crystal; space group; functional; energy of mixing from HfSiO4 and ZrSiO4 in the I41/amd structure [meV/atom]
HfZrSi2O8; I-4m2; LDA; 0.222